Calculated properties

[DFT-PBEsol] Fe2Co4ZnSi (P4/nmm), 2 + 2 superlattice: ρ_calc = 8.436 g/cm^3, average nearest-neighbour interatomic distance = 2.388 Å, lattice parameter a = 3.930 Å, unit-cell edge length c = 11.24 Å, average distance d_avg from Zn to the 8 nearest atoms = 2.444 Å, average distance d_avg from Si to the 8 nearest atoms = 2.388 Å